When Mg7Hg4Zn4GeS16 (I-4) is calculated with r2SCANh, the V/N is 23 Å3/atom.
We ran derived from HSE06, and from the study of doping limits (r2SCAN, against HSE06's band edges) on orthorhombic lithium metasilicate (Cmc21) and found that its separation of the n-type and p-type Fermi-level pinning energies is 5.18 eV.